Computed values

- monoclinic GaCuBeS3 (space group Cc): HSE calculated band gap 3.0 eV
- trigonal Mg4Cd2S5Se (space group P3m1), applied [11-20]–[0001] shear of +4.5%: WC calculated band gap 1.2 eV
- monoclinic HfCrNaTe4 (space group Cm), AFM, alternating (110) planes: HSE calculated band gap 0.6 eV
- trigonal Sn4S4SeTe3 (space group P3m1): DFT-LDA calculated band gap 0.0 eV
- monoclinic HfHg3Se2Br6 (space group P2_1/c): r²SCAN calculated band gap 2.5 eV
- LaFeSi3 (space group I4mm), -4.5% uniaxial strain along [110]: MS-PBEl calculated band gap 0.0 eV
- WC (space group P63/mmc): HSE calculated band gap 0.0 eV; vs experiment: WC (P-6m2): band gap = 0 eV (a metal, no gap)
- monoclinic C14H24Ge2 (space group C2/m), at p = 2 GPa: HSE06+D3 calculated band gap 5.5 eV